Computed values

HSEsol predicts that the neutral point defect V(Nb) (site 1 of 2) in Nb₆O [C2/m] (28-atom supercell) has a density of states within about 0.4 eV of the Fermi level of 0.634 states/eV per atom. r2SCAN predicts that a (110)-oriented film of ZrRhCuIn (t ≈ 9 Å, outermost Cu atoms replaced with Co) has a density of states within about 0.2 eV of the Fermi level of 0.709 states/eV per atom. optB88-vdW gives the (110) surface of CrIr5 [P4/mmm] (3.8 Å film) (remark: doubtful: it includes the strain energy of another functional's geometry) a surface energy of 3.41 J/m². PBEsol gives a (112̄0)-oriented surface of ZnSe (zinc(II) selenide) [R3m] (10.0-Å-thick slab) an electron affinity of 3.82 eV. Measurements on ZnSe (cubic, F-43m) find an electron affinity of 4.09 eV. r2SCAN predicts that a (101̄0)-oriented surface of PdAuSb₂ [P3̄m1] (7.4-Å-thick slab) has a work function of 4.81 eV. PET-OMat-S (machine-learned potential) predicts that the point defect Ag(Cd) in tetragonal copper cadmium germanium selenide (1/5 substitution) has a substitution energy of 0.73 eV. r2SCAN+SOC gives the point defect Ta(Ru) in Ca₂Ru₂O₇ [I4₁/amd] (1/8 substitution) a density of states within about 0.4 eV of the Fermi level of 0.636 states/eV per atom. HISS predicts that the neutral point defect V(P) in CrPd₅P [P4/mmm] (28-atom supercell) has a density of states within about 0.4 eV of the Fermi level of 0.272 states/eV per atom, a spin polarisation near the Fermi level of 0.32 %, a net spin moment of the cell of 14.85 μB and a largest spin moment on one atom of 3.650 μB.